With DFT (PBE), we obtain for Mg3AlBS6 (space group Pmn21) an average bond length from Al to its 3 closest atoms of 2.241 Å.

Calculations on Al3Ga3PN5 (space group P1) with DFT (PBEsol) yield an average bond length from Al to its 3 closest atoms of 1.925 Å.